Calculated properties

PET-OMat-S (machine-learned potential) gives Fe2Pd3Ni (space group C2/m) a G<sub>VRH</sub> of 94.81 GPa, a VRH Young's modulus of 209.2 GPa, an isotropic Poisson ratio (VRH) of 0.103, a polycrystalline longitudinal sound velocity of 4.522 km s⁻¹, a polycrystalline transverse sound velocity of 3.008 km s⁻¹ and a θ<sub>D</sub> from the mean sound velocity of 417.2 K.
BLYP gives monoclinic Ba1 Bi1 O6 Sb1 Sr1 (space group Cm) (remark: doubtful: it includes the strain energy of another functional's geometry) an enthalpy of formation of -2.0 eV per atom.